{"formula": "cubic RbNa3Br4", "sg": "Pm-3m", "xc": "r2SCAN+D3(BJ)", "remark": "doubtful: it includes the strain energy of another functional's geometry", "NaBr–RbBr mixing energy (Fm-3m endmembers as reference) [meV atom⁻¹]": 91.69}